DFT-LDA predicts that CuZn2AlSe4 (space group I-42m) has a theoretical band gap of 1.0 eV.
GGA-PBEsol gives MgCd$_{2}$PAs (space group P3m1) (+2.4% [11$\bar{2}$0] uniaxial strain) a mean transverse strain of -0.781 %.